First-principles data

r2SCAN+rVV10 run on hydroxylated monoclinic HfO₂(1̄11) surface (2.3 terminal OH/nm², 2.3 bridging OH/nm²), surface Hf atom (bonded to 6 O and H; 1.7 Å below the adsorbate-free surface's top heavy atom) beside intact adsorbed Hf(NEt2)4, 0.57 nm⁻² coverage (remark: at best metastable, as a reacted form is lower) finished: length of the shortest hafnium–oxygen bond = 2.01 Å, d_max(Hf–O) = 2.23 Å, d_Hf-H = 2.34 Å